Simulation summary

Q: What does r²SCAN + Landauer transport give for Zn impurity at the hcp Ru (112̄4)[11̄00] symmetric tilt GB (occupying Ru lattice sites, 1.55 solutes per nm²) (remark: this method missed its lab check on pure metals' clean boundaries; may not be converged)?
A: The ΔγGB (specific resistance change from the clean GB) is -0.063 fΩ m², the areal resistance is 0.680 fΩ m², the mean reflection coefficient for electrons is 54.5 % and the area-normalised Landauer conductance, G/A is 0.8020 ×10¹⁵ S/m².

Task: estimate the LC-ωPBE-D3(BJ)/SMD//B3LYP-D4 result for the aqueous cleavage of the B-O bond of B(OH)2-OSi(OH)3 (a cluster model of borosilicate glass) by OH⁻ (4 further explicit waters, etchant at 1 mol/L, associative path) (remark: this method missed its lab check).
Answer: free energy of the pre-reaction complex with respect to the isolated reactants at 25 °C -22.6 kJ mol⁻¹, free energy of TS1 (B–O formation with H transfer) relative to the isolated reactants at 25 °C 12.1 kJ mol⁻¹, Gibbs free energy of the intermediate (adduct) relative to the separated reactants at 25 °C -30.9 kJ mol⁻¹, Gibbs energy at 25 °C of the second transition state, where the boron–oxygen bond breaks, referenced to infinitely separated reactants 13.3 kJ mol⁻¹ and Gibbs free energy of the product complex relative to the separated reactants at 25 °C -19.7 kJ mol⁻¹

Q: What does r²SCAN with half a core hole give for an O atom (of a hydroxyl; neighbours Zn at 1.97 Å (which has 4 O), Zn at 2.06 Å (4 O), Ga at 2.10 Å (5 O); H at 0.984 Å; 0.98 Å from the defect) at interstitial H (charge +1; as a hydroxyl; nearest metals Zn at 2.3 Å, Zn at 2.5 Å, Ga at 2.7 Å, Ga at 3.0 Å and In at 3.0 Å) in amorphous phase of InGaZnO₄ (270 K/ps quench) (remark: such values missed their lab check; a learned potential made the glass)?
A: The O K-edge XANES onset shift (same atom, with defect minus without) is 2.21 eV and the O K-edge NEXAFS centroid shift referenced to the same atom without the defect is 0.76 eV.

Task: estimate the PBEsol on HSE06 geometries result for the Cl_O-Nb_Zr associate in monoclinic zirconium oxide (charge -1, spin 1/2, on the O site with 3 Zr at a mean 2.09 Å, about C1 symmetry, nucleus: Nb with 6 O at 2.12 to 2.34 Å and 1 Cl at 2.39 Å, part of the defect and with the most spin) (remark: transition-metal guests' couplings missed their lab check; much of the isotropic part may be the PAW potential's error; the PAW potential put a test molecule's isotropic part far off; the orbital term is left out, and may be large).
Answer: A_iso(⁹³Nb) -148 MHz

Q: What does HSE06+D3(BJ) give for a near-interface V_S–O defect in an a-SiO₂/ML MoS₂ stack (1.5 Å from interface 1 in monolayer MoS₂) (remark: one site in one model; not checked against measurements)?
A: The ΔE_rxn for passivation against O₂ molecules at a mid-gap EF of monolayer MoS₂ (negative exothermic) is -4.12 eV and the passivation reaction energy (negative if exothermic) from H2O, releasing H2 (Fermi level at mid-gap of monolayer MoS2) is -1.50 eV.

Q: What does transition-state theory with Eckart tunneling on PW6B95-D3(BJ)//ωB97X-D3(BJ) give for the gas-phase reaction of Al(N(CH₃)₂)3 with PH₃ to form Al(N(CH₃)₂)2(PH₂) and HN(CH₃)₂ (remark: the same calculation in ωB97M-V missed its lab check on rates)?
A: The log₁₀ of the second-order rate constant (cm³ molecule⁻¹ s⁻¹) in the infinite-pressure limit at 100 °C is -21.5, the log₁₀ of the second-order rate constant (cm³ molecule⁻¹ s⁻¹) in the infinite-pressure limit at 200 °C is -19.7, the log₁₀ of the second-order rate constant (cm³ molecule⁻¹ s⁻¹) in the infinite-pressure limit at 300 °C is -18.5 and the log₁₀ of the second-order rate constant (cm³ molecule⁻¹ s⁻¹) in the infinite-pressure limit at 400 °C is -17.7.

Q: What does DFT-r2SCAN give for the O interstitial near the SiO₂/4H-SiC(112̄0) interface (bonded to 1 C + 2 Si at q = +2 and to 4 Si at q = -2, 4H-SiC, 7.4 Å from interface 2) (remark: one site in one model; its depth differs with its charge; the same calculation in HSE06 missed its lab check)?
A: The thermodynamic charge-state transition energy (0/-2) measured from the valence band top of 4H-SiC is 2.10 eV.

Task: estimate the r²SCAN+rVV10//rev-vdW-DF2 result for the reaction SiH3Cl* → SiH3* + Cl* on Ru/Si-terminated CsCl-type RuSi(110) precovered with 2.1 tmm per nm² (0.97 nm² cell, tmm: trimethylenemethane) (remark: the same calculation in rev-vdW-DF2 missed its lab check on clean surfaces' barriers; the barrier may be too high, as the path starts above the reactants' lowest state; the path may rise further; only an estimate, as no saddle converged).
Answer: activation energy of the reverse reaction from the separately adsorbed products 0.71 eV and transition-state energy relative to the gas-phase reactant -1.17 eV